First-principles data

Task: estimate the r²SCAN+rVV10 result for Pd3NiSe4 (P42/m) (remark: doubtful: the average over energy may be far from the value at the Fermi level itself, and can even change the other way).
Answer: N(E) within ~0.4 eV of EF 0.510 states/eV per atom

Q: What does r2SCAN give for tetragonal GeHfTa (P4/nmm)?
A: The N(E) within ~0.2 eV of EF is 0.360 states/eV per atom.

Q: What does HSE06 give for the point defect In_{Au} (12-fold site) in orthorhombic Au5Pd5Sr2 (Pmmm) (1 out of 10)?
A: The N(E) within ~0.4 eV of EF is 0.240 states/eV per atom.

Q: What does HSE06 give for monoclinic BaGaO8P2 (C2/m)?
A: The N(E) within ~0.4 eV of EF is 0.432 states/eV per atom.